Relaxed structures from a DFT study of interstitial Cu in In3AlAs4 (P-43m)

They can include metastable forms and reference structures, such as a clean host or a free molecule. Learned potentials proposed many of the starting structures, and made any amorphous part.

A periodic cell (Al6As24CuIn18, charge +1), relaxed in r2SCAN+rVV10:
49
Lattice="-5.9727 -5.9727 5.9727 -5.9727 5.9727 5.9727 -5.9727 0 -11.9455" pbc="T T T"
As -7.387 1.415 -7.423
In -8.959 -2.885 -5.997
Al -5.976 0.019 -5.951
In -8.942 2.95 -5.975
As -13.346 -1.447 -4.557
As -10.529 -4.538 -4.541
As -7.386 -1.419 -4.521
As -10.513 1.424 -4.529
As -4.543 1.451 -4.538
In -8.943 0.015 -2.978
In -2.993 0.004 -2.988
In -11.899 3.066 -3.036
In -11.939 -2.942 -2.939
As -13.344 1.445 -1.472
As -16.445 -1.406 -1.408
As -10.476 -1.418 -1.415
As -4.539 -1.421 -1.425
As -7.398 1.43 -1.414
As -10.519 4.524 -1.372
In -8.94 -2.979 0.021
Al -11.898 0.008 0.006
Al -5.96 0.003 0.012
In -8.926 2.978 0.034
Cu -14.548 0.372 0.371
As -13.347 -1.465 1.449
As -7.386 -1.423 1.438
As -1.448 -1.414 1.412
As -10.501 1.437 1.447
As -4.548 1.453 1.432
As -7.392 4.557 1.448
In -5.976 -2.998 2.981
In -8.928 0.016 2.984
In -2.996 0.018 2.966
In -11.93 2.99 2.998
In -5.956 3.009 3.004
In -11.876 -3 3.073
In -14.936 -0.012 3.088
As -7.408 -4.541 4.533
As -4.562 -1.405 4.511
As -7.387 1.446 4.547
As -10.479 -1.388 4.564
As -13.357 1.445 4.561
Al -5.986 -5.966 5.96
In -8.951 -2.992 5.974
Al -11.939 0.007 5.991
Al -5.97 0.013 5.972
In -8.963 2.983 5.964
As -10.507 1.436 7.406
In -8.939 -0.008 8.919
